## diamond cubic silicon, substitutional sulfur atom (S_{Si}), charge +1, spin 1/2, about Td symmetry, nucleus: Si with 4 Si at 2.36 to 2.37 Å, 5.87 Å from the atom with the most spin, mean of 12 alike
hybrid DFT (HSE06) results
remark: the isotropic part lacks core polarization
isotropic part of the ²⁹Si hyperfine tensor: -12.4 MHz
²⁹Si anisotropic HFCC A_aniso (A∥ = A_iso + 2A_aniso): -0.40 MHz

## β-silicon carbide, carbon–vacancy defect pair (C_{Si}–Vac_{Si}), 3C polytype, charge -1, spin 3/2, about Cs symmetry, nucleus: Si with 4 C at 1.83 to 1.91 Å, 5.13 Å from the atom with the most spin
hybrid DFT (HSE06) results
remark: the isotropic part lacks core polarization
isotropic part of the ²⁹Si hyperfine tensor: 8.55 MHz
²⁹Si anisotropic HFCC A_aniso (A∥ = A_iso + 2A_aniso): 0.11 MHz